DFT results

Ca₃CuO₄ (space group Pmmm) by r2SCAN => bulk modulus B 122 GPa
TiTc₂O₆ (space group Pbcn) by r2SCAN+U => bulk modulus B 230 GPa